Calculated properties

RPBE//rev-vdW-DF2 gives the reaction CH3C(CH2)CH3* → CH3C(CH2)CH2* + H* on Al-terminated RuAl(100) precovered with 1.9 tmm per nm² (1.07 nm² cell, tmm: trimethylenemethane) a reverse activation barrier from the separately adsorbed products of 1.39 eV and an energy of the transition state less that on the clean surface, both relative to the gas of 0.36 eV.